DFT results

Ga₃Cu₃SiSe₈ [P-4, #81]
functional: DFT-HSE06
theoretical E_g: 2.02 eV

S [P3₂21, #154], +4.5% biaxial strain in the (11-20) plane
functional: HSE06+D3
theoretical E_g: 2.88 eV
observed: unstrained S (orthorhombic, Fddd): band gap = 2.6 eV

Ta-Nb-Mo-W compound TaNb₂MoW₁₂ [Fmmm, #69]
functional: r2SCAN+SOC
theoretical E_g: 0.00 eV

Hf-Ni-Al compound HfNi₂Al₅ [I4/mmm, #139], -1.5% biaxial strain in the (001) plane
functional: vdW-DF3-opt1
theoretical E_g: 0.00 eV

MoC [F-43m]
functional: GW (G0W0@PBE)
theoretical E_g: 0.00 eV
observed: MoC (phase not stated): band gap = 0 eV (a metal, no gap)

Nb-W-Co-Ag compound Nb₂WCo₄Ag [Pmmm, #47], +3% uniaxial strain along [100]
functional: OFR2
theoretical E_g: 0.00 eV

VWSTe₃ [P3m1, #156], on the lattice of WMoSTe3
functional: DFT-HSE06
theoretical E_g: 0.00 eV

V5Rh6Ni [Immm], -3% uniaxial strain along [100], other dimensions held
functional: DFT-HSE06
theoretical E_g: 0.00 eV

In₂AlSe₄ (indium aluminum selenide) [I-4, #82], -0.75% biaxial strain in the (001) plane
functional: DFT-PBEsol
theoretical E_g: 0.00 eV

Hf3S2Se2Te2 [P3m1]
functional: HSEsol
theoretical E_g: 0.00 eV

HfSn₃O₈ (hafnium tin oxide) [Cmmm, #65], -2.25% biaxial strain in the (100) plane
functional: PBE0@PBE
theoretical E_g: 4.77 eV

RuCoNi₂Si₈ (ruthenium cobalt nickel silicide) [R-3m, #166], at 12 GPa
functional: DFT-PBEsol
theoretical E_g: 0.00 eV